Calculated properties

Within r2SCAN+rVV10, Cd(Ge) in triclinic Ge4S3Se (space group P-1) (alloy with ordered site occupancy, 2i crystallographic site with 3 adjacent sulfur atoms, 2.44 Å away on average) is found to have a Q_Bader(Cd), q = 0 of 0.91 e.
Cd on Te's site in α-TeO2 (space group P41212) was studied in r2SCAN (remark: this charge state isn't settled), where its Q_Bader(Cd), q = 0 equals 1.41 e and its Q_Bader(Cd), q = -2 equals 1.38 e.
Within r2SCAN, Cd on In's site in InAl3P4 (space group P-43m) (an ordered alloy) is found to have a Q_Bader(Cd), q = 0 of 0.59 e and a Q_Bader(Cd), q = -1 of 0.59 e.
Within r2SCAN+rVV10, Cd on As's site in monoclinic As2Se3 (space group P21/c) (on the 4e site with 3 Se neighbours at a mean 2.42 Å) is found to have a Q_Bader(Cd), q = +3 of 0.84 e, a Q_Bader(Cd), q = +1 of 0.84 e and a Q_Bader(Cd), q = -1 of 0.78 e.
Cd(Al) in cubic AlGa3P4 (space group P-43m) (ordered alloy) was studied in r2SCAN, where its Q_Bader(Cd), q = 0 equals 0.59 e and its Q_Bader(Cd), q = -1 equals 0.58 e.